Computed values

| crystal | space group | system | functional | remark | result |
|---|---|---|---|---|---|
| La4 O12 S1 Se1 | C2, No. 5 | - | DFT-PBEsol | doubtful | hole mass (harmonic mean over directions) 3.266 m_e |
| Sb2AsPO10 | C2 | - | DFT-PBE | - | hole mass (harmonic mean over directions) 2.365 m_e; energy of mixing from SbPO5 and SbAsO5 in the C2/c structure 7.593 meV/atom |
| B2 Be1 Mg2 O6 | Pnn2, No. 34 | - | DFT-PBEsol | doubtful | hole mass (harmonic mean over directions) 2.422 m_e |
| ordered MoS₁.₅Se₀.₅ | Pm, No. 6 | sheet, 2L | rev-vdW-DF2 | - | hole mass (harmonic mean over directions) 1.211 m_e |
| Br1 Cl5 Cs1 Rb1 Sn1 | Imm2, No. 44 | - | rev-vdW-DF2 | doubtful | hole mass (harmonic mean over directions) 1.593 m_e |
| Ga3 In3 P5 Sb1 | P31m, No. 157 | - | DFT-PBEsol | - | hole mass (harmonic mean over directions) 0.157 m_e; energy of mixing from InGaSb2 and InGaP2 in the P3m1 structure -5.818 meV/atom |
| ordered NiCl₁.₅Br₀.₅ | C2/m, No. 12 | sheet, 2L | rev-vdW-DF2 | - | hole mass (harmonic mean over directions) 0.919 m_e; largest spin moment on one atom 1.425 μB |
| B3P2N | Cmc21 | - | DFT-PBEsol | - | hole mass (harmonic mean over directions) 0.550 m_e |